## Sb [Im-3m]
DFT-PBE results
density of states within about 0.2 eV of the Fermi energy: 0.628 states/eV per atom
⟨v_F⟩: 14.11 10⁵ m/s

## Zr4CN3 [Cmmm, orthorhombic], +1.5% biaxial strain in the (001) plane, other dimensions held
RPBE results
density of states within about 0.2 eV of the Fermi energy: 0.295 states/eV per atom

## AgCuAl [P3m1, trigonal]
DFT-r2SCAN results
density of states within about 0.2 eV of the Fermi energy: 0.293 states/eV per atom
⟨v_F⟩: 9.555 10⁵ m/s

## Au5Zn [R32, rhombohedral]
DFT-r2SCAN results
density of states within about 0.2 eV of the Fermi energy: 0.266 states/eV per atom

## MnCo4Ni3 [P-4m2, tetragonal], +2% uniaxial strain along [001]
DFT-PBE results
density of states within about 0.2 eV of the Fermi energy: 1.061 states/eV per atom
degree of spin polarisation around E_F: -55.93 %
highest spin moment of any atom: 3.014 μB
energy difference ΔE with respect to the unstrained lattice: 2.159 meV per atom
applied uniaxial stress (σ > 0 for tension): 3.207 GPa

## AgMgSb [P4/nmm, tetragonal], on the lattice of KMgSb
DFT-PBE results
remark: doubtful
density of states within about 0.2 eV of the Fermi energy: 0.206 states/eV per atom

## CoNi2Si [Fm-3m]
DFT (LDA) results
density of states within about 0.2 eV of the Fermi energy: 1.261 states/eV per atom
⟨v_F⟩: 2.139 10⁵ m/s
degree of spin polarisation around E_F: -52.26 %
highest spin moment of any atom: 0.947 μB

## Ni4SiGe3 [Pm, monoclinic]
DFT-PBE results
density of states within about 0.2 eV of the Fermi energy: 0.283 states/eV per atom

## zinc-blende GaBi [F-43m], +1.6% uniaxial strain along [001]
PBEsol+D3(BJ) results
remark: doubtful: the k-mesh, or the interpolation on it, may be too coarse
density of states within about 0.2 eV of the Fermi energy: 0.087 states/eV per atom

## Ni4AgCuSn2 [P4/mmm, tetragonal], +0.5% uniaxial strain along [100]
DFT-PBE results
density of states within about 0.2 eV of the Fermi energy: 0.630 states/eV per atom

## W2MoCo [Fm-3m, cubic]
DFT-PBEsol results
density of states within about 0.2 eV of the Fermi energy: 0.993 states/eV per atom
degree of spin polarisation around E_F: -19.88 %
highest spin moment of any atom: 1.122 μB

## AgHgIn6 [P-6m2], -1.5% biaxial strain in the (0001) plane, other dimensions held
DFT-PBE results
density of states within about 0.2 eV of the Fermi energy: 0.408 states/eV per atom
energy difference ΔE with respect to the unstrained lattice: 3.204 meV per atom
direction-averaged in-plane stress σ_ip (positive for tension): -1.407 GPa

## HfCoGe2Si2 [R3m, rhombohedral], -2% biaxial strain in the (11-20) plane
DFT-PBE results
density of states within about 0.2 eV of the Fermi energy: 0.277 states/eV per atom
energy difference ΔE with respect to the unstrained lattice: 9.997 meV per atom
direction-averaged in-plane stress σ_ip (positive for tension): -4.897 GPa

## Fe2IrPd3Ni2 [Pmmm, orthorhombic]
DFT (LDA) results
remark: doubtful
density of states within about 0.2 eV of the Fermi energy: 1.201 states/eV per atom

## MoGe [P213, cubic], +2% biaxial strain in the (001) plane, other dimensions held
DFT-PBE results
density of states within about 0.2 eV of the Fermi energy: 0.796 states/eV per atom
energy difference ΔE with respect to the unstrained lattice: 16.40 meV per atom
direction-averaged in-plane stress σ_ip (positive for tension): 8.059 GPa

## Mo2Ru2CN3 [P3m1, trigonal], at 8 GPa
DFT-PBE results
density of states within about 0.2 eV of the Fermi energy: 0.833 states/eV per atom

## Sn3Si5 [P3m1, trigonal], on the lattice of Ge3Si5
DFT-r2SCAN results
density of states within about 0.2 eV of the Fermi energy: 0.096 states/eV per atom

## SnGePb6 [P-42m, tetragonal], +0.75% biaxial strain in the (001) plane
DFT-PBE results
density of states within about 0.2 eV of the Fermi energy: 0.285 states/eV per atom
energy difference ΔE with respect to the unstrained lattice: 0.457 meV per atom
direction-averaged in-plane stress σ_ip (positive for tension): 0.203 GPa

## SrEuCuO4 [I4mm, tetragonal]
PW91+U results
density of states within about 0.2 eV of the Fermi energy: 0.275 states/eV per atom
degree of spin polarisation around E_F: 16.46 %
highest spin moment of any atom: 5.924 μB

## Fe6Al2C [P4/mmm, tetragonal]
DFT-PBE results
density of states within about 0.2 eV of the Fermi energy: 0.741 states/eV per atom
degree of spin polarisation around E_F: -64.96 %
highest spin moment of any atom: 2.287 μB

## Hf3Zr2C5 [R-3m, rhombohedral], +3.6% shear strain between [0001] and [1-100]
revPBE results
density of states within about 0.2 eV of the Fermi energy: 0.140 states/eV per atom

## NiAs-type molybdenum mononitride [P63/mmc, hexagonal]
DFT-PBEsol results
density of states within about 0.2 eV of the Fermi energy: 0.466 states/eV per atom
⟨v_F⟩: 6.956 10⁵ m/s

## VRuSi [F-43m, cubic]
DFT-PBE results
density of states within about 0.2 eV of the Fermi energy: 1.525 states/eV per atom
⟨v_F⟩: 2.240 10⁵ m/s

## TaC (tantalum carbide) [Fm-3m, cubic], on the lattice of PaC
DFT-r2SCAN results
density of states within about 0.2 eV of the Fermi energy: 0.510 states/eV per atom
⟨v_F⟩: 6.767 10⁵ m/s

## NbGa2 [P6/mmm, hexagonal]
DFT-PBEsol results
density of states within about 0.2 eV of the Fermi energy: 0.508 states/eV per atom
⟨v_F⟩: 4.549 10⁵ m/s
isotropically averaged Drude plasma energy: 4.902 eV
basal-plane Drude plasma energy ħω_p: 4.494 eV
ħω_p,c: 5.629 eV
orientation-averaged ρλ product: 12.12 10⁻¹⁶ Ω m²

## VMoC2 [P4/mmm, tetragonal], +2.25% biaxial strain in the (110) plane
DFT-r2SCAN results
density of states within about 0.2 eV of the Fermi energy: 0.574 states/eV per atom
⟨v_F⟩: 5.306 10⁵ m/s

## NiCu2Al [F-43m, cubic], at 3 GPa
DFT-PBEsol results
density of states within about 0.2 eV of the Fermi energy: 0.390 states/eV per atom
⟨v_F⟩: 8.242 10⁵ m/s

## TaW3 [Cmmm, orthorhombic]
DFT (LDA) results
density of states within about 0.2 eV of the Fermi energy: 0.377 states/eV per atom
⟨v_F⟩: 7.738 10⁵ m/s

## CaRu2P2 [I4/mmm, tetragonal], on the lattice of CaFe2P2
DFT-PBEsol results
density of states within about 0.2 eV of the Fermi energy: 0.427 states/eV per atom
isotropically averaged Drude plasma energy: 4.931 eV
basal-plane Drude plasma energy ħω_p: 4.349 eV
ħω_p,c: 5.926 eV
orientation-averaged ρλ product: 12.07 10⁻¹⁶ Ω m²
basal-plane ρλ: 14.87 10⁻¹⁶ Ω m²

## Pt6CuAl [P4/mmm]
DFT-PBEsol results
density of states within about 0.2 eV of the Fermi energy: 0.902 states/eV per atom

## ZrTiVN3 [P3m1, trigonal], +1.6% uniaxial strain along [1-100]
DFT-r2SCAN results
density of states within about 0.2 eV of the Fermi energy: 0.512 states/eV per atom
energy difference ΔE with respect to the unstrained lattice: 2.863 meV per atom
applied uniaxial stress (σ > 0 for tension): 5.742 GPa

## Mn4AuZn3 [P4/mmm, tetragonal], -0.5% uniaxial strain along [100]
LDA (VWN) results
density of states within about 0.2 eV of the Fermi energy: 0.731 states/eV per atom
degree of spin polarisation around E_F: -33.90 %
highest spin moment of any atom: 3.490 μB